Calculated properties

## Ti5Si3 (space group P63/mcm), Mn5Si3-type structure, in shear on (01-10) along [0001], other stresses relaxed
DFT-PBEsol results
true shear stress (at 21% shear strain): 17.4 GPa
true shear stress (at 23.2% shear strain): 17.9 GPa
true shear stress (at 24.5% shear strain): 17.8 GPa
true shear stress (at 25.4% shear strain): 17.5 GPa
true shear stress (at 26.2% shear strain): 17.0 GPa
true shear stress (at 28% shear strain): 15.1 GPa

## CuI (space group F-43m, no. 216), under (111)[-1-12] shear, all other stress components relaxed
DFT-r2SCAN results
true shear stress (at 1.4% shear strain): 0.17 GPa
true shear stress (at 3.5% shear strain): 0.42 GPa
true shear stress (at 7% shear strain): 0.89 GPa
true shear stress (at 10.5% shear strain): 1.39 GPa
true shear stress (at 14% shear strain): 1.93 GPa
true shear stress (at 17.5% shear strain): 2.50 GPa

## Ni (space group Fm-3m), in shear on (111) along [-1-12], other stresses relaxed
DFT-r2SCAN results
remark: past the first instability in PBEsol
true shear stress (at 17.5% shear strain): 16.1 GPa
true shear stress (at 21% shear strain): 17.9 GPa
true shear stress (at 24.5% shear strain): 19.0 GPa
true shear stress (at 28% shear strain): 19.5 GPa
true shear stress (at 31.5% shear strain): 19.2 GPa
true shear stress (at 35% shear strain): 18.0 GPa

## InAs (space group F-43m, no. 216), under (110)[1-10] shear, all other stress components relaxed
DFT-PBEsol results
true shear stress (at 1.4% shear strain): 0.24 GPa
true shear stress (at 3.5% shear strain): 0.60 GPa
true shear stress (at 7% shear strain): 1.19 GPa
true shear stress (at 10.5% shear strain): 1.72 GPa
true shear stress (at 14% shear strain): 2.21 GPa
true shear stress (at 17.5% shear strain): 2.63 GPa